At the r2SCAN+rVV10 level, a (010) slab of AgLa3O in Cmcm shows a surface energy of 0.93 J/m².
According to HSE06, Ga4In2O9 in C2/m has a calculated least direct gap of 3.61 eV.
At the r2SCAN level, a (10-11) slab of CeLi2N2 in P-3m1 shows a surface energy of 0.77 J/m².
At the the bands' velocities (r2SCAN, with PBEsol's spin-orbit correction) level, SnCa2Ge2 in P4/mbm shows a plasma energy in r2SCAN, with any correction for spin-orbit coupling of 4.07 eV.
At the r2SCAN level, SnHf4C3 in P6_3/mmc shows a volume of 14.9 Å³ per atom.
At the r2SCAN, without spin-orbit coupling, over all directions level, SnSi3O8 in P3_221 shows an electron effective mass of 0.72 electron masses.
According to phonons at Γ and the response to a field (r2SCAN), Ba2ZnSi2O7 in C2/c has a static permittivity, as AMSET was given it of 9.0 and a polar phonon's effective energy of 46 meV.
According to r2SCAN, a (10-17) slab of Hf5N2 in R-3m has a surface energy of 1.78 J/m².
At the r2SCAN level, marcasite-type RuP2 in Pnnm shows a density of 6.19 g/cm³, an energy above competing phases of -76 meV/atom and a cohesive energy of 5.05 eV/atom. Measurements on it find a density of 6.261 g/cm³ (x-ray).
At the GW (G0W0@r2SCAN) level, Al2Si2O7 in C2/c shows a calculated band gap of 8.85 eV.
According to DD-RSH-CAM with spin-orbit coupling, ZnCdMg2S4 in I-42m has a calculated band gap of 4.31 eV.
According to r2SCAN, a (20-21) slab of CoFe4V in P3m1 has a surface energy of 2.79 J/m².